Simulation summary

formula; space group; case; theory; remark; result
Mo3Al8; C2/m; -; HSEsol+SOC; doubtful: the average over energy may be far from the value at the Fermi level itself, and can even change the other way; near-Fermi-level density of states (DOS, window half-width ≈ 0.4 eV) 0.091 states/eV per atom
IrCu2Al4; Cmmm; Ag-for-Cu substitution, 12.5% Ag-doped; DFT (r2SCAN); -; near-Fermi-level density of states (DOS, window half-width ≈ 0.4 eV) 0.206 states/eV per atom
ZrMoN2; R-3; -; v2-sregTM; -; near-Fermi-level density of states (DOS, window half-width ≈ 0.4 eV) 0.318 states/eV per atom
Ti3VAl2C2; P-3m1; B-for-C substitution (site 2 of 3), 8.33% B-doped; hybrid DFT (HSE06); -; near-Fermi-level density of states (DOS, window half-width ≈ 0.4 eV) 0.309 states/eV per atom
Ca2IrPt3Al4; C222; -; SOGGA11; -; near-Fermi-level density of states (DOS, window half-width ≈ 0.4 eV) 0.406 states/eV per atom
Hf5S8; R-3m; -; vdW-DF-C09; -; near-Fermi-level density of states (DOS, window half-width ≈ 0.4 eV) 0.320 states/eV per atom
NbW2S5Te; -; neutral S vacancy (site 4 of 5) in a sheet, 27-atom simulation cell; TASK; -; near-Fermi-level density of states (DOS, window half-width ≈ 0.4 eV) 0.181 states/eV per atom
Hf2Zr3C5; C2/m; N-for-C substitution (next to 4 Hf and 2 Zr), site fraction 1/15; DFT (r2SCAN); -; near-Fermi-level density of states (DOS, window half-width ≈ 0.4 eV) 0.133 states/eV per atom
MgZr3Ti2; P4/mmm; -; EV93; -; near-Fermi-level density of states (DOS, window half-width ≈ 0.4 eV) 1.113 states/eV per atom
Ru5Rh4Pt; Pm; neutral O at an interstitial site, 40-atom simulation cell; hybrid DFT (HSE06); -; near-Fermi-level density of states (DOS, window half-width ≈ 0.4 eV) 0.882 states/eV per atom
YNiIn2; Cmcm; Co substituting for Ni, 1 in 8; hybrid DFT (HSE06); -; near-Fermi-level density of states (DOS, window half-width ≈ 0.4 eV) 0.392 states/eV per atom
PtSTe; C2/m; neutral Pt-on-Te antisite, 36-atom cell; SOGGA11; -; near-Fermi-level density of states (DOS, window half-width ≈ 0.4 eV) 0.301 states/eV per atom
Ta3NbV2C6; P4mm; Hf-for-vanadium substitution (site 1 of 2), site fraction 1/8; r²SCAN-L; -; near-Fermi-level density of states (DOS, window half-width ≈ 0.4 eV) 0.409 states/eV per atom
YIrGe; Pnma; neutral Ir vacancy, 24-atom simulation cell; HSEsol; -; near-Fermi-level density of states (DOS, window half-width ≈ 0.4 eV) 0.334 states/eV per atom
NiZn6; Cmcm; Al-for-Zn substitution (next to 2 Ni and 7 Zn), site fraction 1/24; DFT (LDA); -; near-Fermi-level density of states (DOS, window half-width ≈ 0.4 eV) 0.267 states/eV per atom
KCr4O8; I4/m; neutral O vacancy (site 1 of 2), 26-atom simulation cell; r²SCAN+rVV10; -; "near-Fermi-level density of states (DOS, window half-width ≈ 0.4 eV) 0.298 states/eV per atom; electron spin polarization in an energy window around E_F 100 %; net μ_spin per cell 20 μ_B; highest spin magnetic moment among all atomic sites 2.254 μ_B"